compound  space group  case  method  remark  largest shift of a host atom [Å]
PdAu$_{3}$Al  C2/m, no. 12  neutral $\mathrm{Au_{i}}$ defect, 30-atom host supercell  r2SCAN meta-GGA  doubtful: the result may have an error that comes from the set-up or the analysis  2.203
Li$_{2}$WF$_{6}$  P-31m, no. 162  neutral $\mathrm{W_{i}}$ defect, 27-atom host supercell  r2SCAN meta-GGA  -  2.049
Pd$_{3}$NiSb$_{8}$  R-3, no. 148  neutral $\mathrm{Sb_{i}}$ defect, 24-atom host supercell  r2SCAN meta-GGA  -  2.037
Co$_{2}$PtCu$_{5}$  Cmmm, no. 65  neutral $\mathrm{C_{i}}$ defect, 32-atom host supercell  r2SCAN meta-GGA  -  0.112
ordered Sn$_{0.25}$Ge$_{0.75}$  R3m, no. 160  neutral $\mathrm{Sn_{i}}$ defect, 32-atom host supercell  r2SCAN meta-GGA  -  2.919
IrPtSi  F-43m  neutral Si interstitial, 48-atom cell  r2SCAN meta-GGA  -  0.089
HfTiO4  Pnc2  neutral Ti interstitial, 24-atom cell  DFT (PBEsol)  -  0.205
CoNi$_{2}$InSb  P-6m2, no. 187  neutral $\mathrm{In_{i}}$ defect, 30-atom host supercell  r2SCAN meta-GGA  -  2.578